Calculated properties

1. PbO (lead(II) oxide), 2D sheet: PW91 ionization potential 4.8 eV
2. IrAl$_{3}$ in Pm-3m: GGA-PBEsol bulk modulus 166 GPa
3. CrWN$_{2}$ in P-6m2, under biaxial strain of -0.5% in the (0001) plane: PET-OMat-S (machine-learned potential) energy relative to the unstrained cell 0.872 meV/atom, mean in-plane stress, positive in tension -2.930 GPa
4. MgMn$_{7}$O$_{12}$ in R-3: PBE+U volume 10 Å³ per atom
5. cubic barium zirconate, under biaxial strain of -0.75% in the (001) plane: rigid-ion Morse (force field) energy relative to the unstrained cell 2.257 meV/atom, mean in-plane stress, positive in tension -3.327 GPa
6. Co$_{3}$NiSi$_{4}$ in R3, under biaxial strain of -1.5% in the (0001) plane: WC density of states within about 0.2 eV of the Fermi level 0.399 states/eV per atom, energy relative to the unstrained cell 6.785 meV/atom, mean in-plane stress, positive in tension -6.945 GPa
7. Na$_{2}$Y$_{2}$Mn$_{3}$O$_{10}$ in I4/mmm: r²SCAN net magnetic moment 0.5 μB per atom
8. cubic BTO in Pm-3m: GGA-PBE Poisson's ratio (Hill average) 0.230, longitudinal speed of sound in a polycrystal 7.172 km/s, transverse speed of sound in a polycrystal 4.246 km/s, elastic Debye temperature 593.6 K [observed: BaTiO3 (P4mm): Poisson's ratio = 0.31 (ceramic, density 5.5 g/cm3), longitudinal speed of sound = 5.5 km/s, transverse speed of sound = 3160 m/s (298 K, poled ceramic, constant D)]
9. BaAl2TiO6 in R32: r²SCAN (remark: without LO-TO splitting) highest zone-center phonon frequency 804 cm⁻¹
10. MgZn$_{2}$S$_{2}$Se in P3m1, under biaxial strain of -3% in the (0001) plane: PET-OMAD-S+D3(BJ) (machine-learned potential) volume 20 Å³ per atom
11. PdP$_{2}$ (palladium diphosphide) in C2/c: GGA-PBEsol (remark: without LO-TO splitting) highest zone-center phonon frequency 458 cm⁻¹
12. Zr$_{4}$MoN$_{5}$ in R-3m, using the Ti$_{4}$MoN$_{5}$ cell parameters: GGA-PBE theoretical band gap 0.0 eV
13. InGaPSb in Pmm2, under biaxial strain of +0.8% in the (010) plane: GGA-PBEsol lowest optical phonon at the zone centre (negative if imaginary) 52.86 cm⁻¹
14. Cu3S4 in Fd-3m: SCAN density of states within about 0.4 eV of the Fermi level 0.780 states/eV per atom
15. Co4SiSb2 in I4/mcm: GGA-PBE net magnetic moment 0.2 μB per atom
16. Ga$_{3}$YN$_{4}$ in P-43m: PET-MAD-S 1.6 (machine-learned potential) bulk modulus 159 GPa